compound & space group & case & method & calculated band-gap energy [eV] \\
\hline
Mg$_4$ZrAg$_5$ (110) & P4/mmm, #123 & 9.0 Å thick film & HSE06 & 0.00 \\